When an O atom (bonded to 1 In, 1 Ga and 2 Zn; 3.85 Å from the defect) at interstitial H (charge -1; as H on metal; nearest metals Ga at 1.8 Å, Zn at 1.8 Å, Zn at 2.0 Å, Ga at 2.7 Å and In at 3.5 Å) in amorphous InGaZnO4 (cooled at 270 K/ps) is calculated with r²SCAN (remark: such values missed their lab check; a learned potential made the glass; usually not the lowest form at this charge), the NQCC C_Q for ¹⁷O is -1.80 MHz and the EFG tensor asymmetry is 0.57.